{"compound": "Be2CdTe6Zn3", "space_group": "#156", "system": "+1.5% shear, axes [1-100] and [11-20]", "method": "DFT-PBEsol", "lowest optical phonon at the zone centre (negative if imaginary) [cm⁻¹]": 24.54}
{"compound": "InS2Sc", "space_group": "#194", "system": "-4.5% (0001) biaxial strain, out-of-plane dimension fixed", "method": "r2SCANh", "energy relative to the unstrained cell [meV/atom]": 39.42, "mean in-plane stress, positive in tension [GPa]": -6.818}
{"compound": "Sn2STe3", "space_group": "Cm", "method": "r2SCAN+D3(BJ)", "lowest optical phonon at the zone centre (negative if imaginary) [cm⁻¹]": 39.16}
{"compound": "CuIn2LiTe4", "space_group": "#82", "method": "LAK", "calculated band gap [eV]": 1.27}
{"compound": "Au2PdZn2", "space_group": "#166", "system": "at 6 GPa", "method": "MS0", "density of states within about 0.2 eV of the Fermi level [states/eV per atom]": 0.200}
{"compound": "AgIrS2", "space_group": "#160", "method": "DFT-PBEsol", "calculated smallest direct gap [eV]": 0.370}
{"compound": "SrCa3Au4P4", "space_group": "C2/m", "method": "r2SCAN+SOC", "volume [Å³/atom]": 21.3}
{"compound": "CdO2Zn", "space_group": "#31", "method": "HSE03", "calculated smallest direct gap [eV]": 1.373}
{"compound": "Hf3N4Ru", "space_group": "#65", "method": "DFT-HSE06", "remark": "doubtful: the cell's symmetry or starting geometry may have kept it from a lower structure", "formation energy [eV/atom]": -1.20}
{"compound": "AlMoRh", "space_group": "#107", "method": "r2SCAN-L", "density of states within about 0.2 eV of the Fermi level [states/eV per atom]": 0.629, "mean Fermi velocity [10⁵ m/s]": 2.888}
{"compound": "CuAl3", "space_group": "C2/c", "method": "DFT-PBEsol", "volume [Å³/atom]": 14.7}
{"compound": "CdMg5S2Se4", "space_group": "#1", "method": "TASK", "calculated smallest direct gap [eV]": 4.363}